Calculated properties

## Ce(CN₂)Br (space group P2₁/m)
r2SCAN meta-GGA results
electron density of states mass: 40 m_e
effective density of conduction states at 300 K: 6.3e+21 per cm³
distance to the next conduction band of its spin: 0.00 eV
hole density of states mass: 40 m_e
effective density of valence states at 300 K: 6.3e+21 per cm³
distance to the next valence band of its spin: 0.00 eV

## cotunnite-type BaH₂
r2SCAN meta-GGA results
electron density of states mass: 1.7 m_e
effective density of conduction states at 300 K: 5.5e+19 per cm³
distance to the next conduction band: 0.00 eV
hole mass: 1.6 m_e
hole density of states mass: 2.8 m_e
effective density of valence states at 300 K: 1.1e+20 per cm³

## KLiP₂O₆ (space group C2/c)
r2SCAN meta-GGA results
electron density of states mass: 0.56 m_e
effective density of conduction states at 300 K: 1.1e+19 per cm³
distance to the next conduction band: 0.88 eV
hole mass: 42 m_e
hole density of states mass: 12 m_e
effective density of valence states at 300 K: 1.1e+21 per cm³

## Mg₃Mn₂O₈ (space group Cmce)
r2SCAN+U results
electron density of states mass: 11 m_e
effective density of conduction states at 300 K: 9.7e+20 per cm³
distance to the next conduction band of its spin: 0.00 eV
hole mass: 3.3 m_e
hole density of states mass: 3.1 m_e
effective density of valence states at 300 K: 1.4e+20 per cm³

## Cs2RbH3 (space group P-3m1)
r2SCAN+rVV10 results
electron density of states mass: 1.1 m_e
effective density of conduction states at 300 K: 2.8e+19 per cm³
distance to the next conduction band: 0.72 eV
hole mass: 0.86 m_e
hole density of states mass: 1.3 m_e
effective density of valence states at 300 K: 3.6e+19 per cm³

## Rb4AgBr3 (space group Cmmm)
r2SCAN+rVV10 results
electron density of states mass: 1.4 m_e
effective density of conduction states at 300 K: 4.3e+19 per cm³
distance to the next conduction band: 0.51 eV
hole mass: 2.2 m_e
hole density of states mass: 5.3 m_e
effective density of valence states at 300 K: 3e+20 per cm³

## Sr₃CaPtO₆ (space group R3̄c)
r2SCAN meta-GGA results
electron density of states mass: 13 m_e
effective density of conduction states at 300 K: 1.2e+21 per cm³
distance to the next conduction band: 0.00 eV
hole mass: 2.1 m_e
hole density of states mass: 2.1 m_e
effective density of valence states at 300 K: 7.5e+19 per cm³

## PI₃ (space group P6₃)
r2SCAN+rVV10 results
electron density of states mass: 3.4 m_e
effective density of conduction states at 300 K: 1.6e+20 per cm³
distance to the next conduction band: 0.00 eV
hole mass: 3.1 m_e
hole density of states mass: 7.8 m_e
effective density of valence states at 300 K: 5.5e+20 per cm³

## KAtO3 (space group R3m)
r2SCAN meta-GGA results
electron density of states mass: 0.60 m_e
effective density of conduction states at 300 K: 1.2e+19 per cm³
distance to the next conduction band: 0.00 eV
hole mass: 0.33 m_e
hole density of states mass: 0.32 m_e
effective density of valence states at 300 K: 4.5e+18 per cm³

## elpasolite Cs₂KCeF₆
r2SCAN+U results
electron density of states mass: 1.8 m_e
effective density of conduction states at 300 K: 6e+19 per cm³
distance to the next conduction band of its spin: 0.05 eV
distance to the conduction bottom of the other spin: 0.02 eV
hole density of states mass: 30 m_e
effective density of valence states at 300 K: 4.2e+21 per cm³

## AgScHfS₄ (space group Imma)
r2SCAN meta-GGA results
electron density of states mass: 0.41 m_e
effective density of conduction states at 300 K: 6.6e+18 per cm³
distance to the next conduction band: 0.10 eV
hole mass: 0.59 m_e
hole density of states mass: 0.75 m_e
effective density of valence states at 300 K: 1.6e+19 per cm³

## C₁₅H₁₄N₂ (space group Fdd2)
r2SCAN+rVV10 results
electron density of states mass: 13 m_e
effective density of conduction states at 300 K: 1.1e+21 per cm³
distance to the next conduction band: 0.00 eV
hole mass: 7.1 m_e
hole density of states mass: 7.0 m_e
effective density of valence states at 300 K: 4.7e+20 per cm³